Simulation summary

Within harmonic transition-state theory on optB88-vdW//rev-vdW-DF2, the surface reaction N₂O(ads) → NO(ads) + N(ads) on Cp-covered Ru(0001) (1.9 Cp nm⁻²) (supercell area of 1.59 nm²) (remark: the same calculation in rev-vdW-DF2 missed its lab check on clean surfaces' barriers) is found to have a log10(kf/s⁻¹) at 200 °C of 11.6, a log10(kf/s⁻¹) at 300 °C of 11.8, a log10(kf/s⁻¹) at 400 °C of 12.0, a log10 of the reverse rate coefficient in s⁻¹ per surface site at 300 °C, for unit coverages of the reacting species of -5.9 and a log10 of the reactive sticking coefficient at 300 °C, neglecting site blocking by the layer of 0.0.